Calculated properties

- slab model of the monoclinic ZrO2 (001) surface (P21/c, free-standing, 6 cation layers), 2×1 cell, bare: one-shot HSE06 on r2SCAN+rVV10 orbitals and geometries (remark: not checked against measurements; the k-mesh can miss a band edge) mean IE of the two faces 8.86 eV, mean of the top- and bottom-surface EAs 3.37 eV, calculated electronic band gap (counting any surface states) 5.5 eV
- freestanding HfO2 membrane with (010) faces and 2 cation layers, derived from the polar oIII polymorph (Pca2_1), polar axis c, with 2 H2O taken up on each face per 26 Å² cell: one-shot HSE06 on r2SCAN+rVV10 orbitals and geometries (remark: not checked against measurements; sensitive to the arrangement of H; the k-mesh can miss a band edge) mean IE of the two faces 8.05 eV, mean of the top- and bottom-surface EAs 1.21 eV, calculated electronic band gap (counting any surface states) 6.8 eV
- slab model of the monoclinic Hf0.5Zr0.5O2 (-111) surface (P21/c, free-standing, 4 cation layers), Hf and Zr in alternate planes, bare: one-shot HSE06 on r2SCAN+rVV10 orbitals and geometries (remark: this method missed its lab check; the k-mesh can miss a band edge) ionization energy from the bulk VBM averaged over both surfaces 7.94 eV